Simulation summary

Mo(cht)(CO)2*-decorated amorphous HfO2 (6.7 OH per nm²), made by Mo(cht)(CO)3 → Mo(cht)(CO)2* + CO, reaction Mo(cht)(CO)2* + H2 → Mo(cht)(CO)(H2)* + CO (with further changes of bonds), 1.19 nm² cell
functional: ωB97M-V//r²SCAN+rVV10
remark: not checked against measurements; one patch of a glass that a learned potential made; other bonds change too; the precursor's own reaction is doubtful; the reference surface relaxed to a lower form; the surface rearranged as it relaxed
energy of the separated products relative to the separated reactants: 1.01 eV
desorption energy of the gaseous by-product: 0.08 eV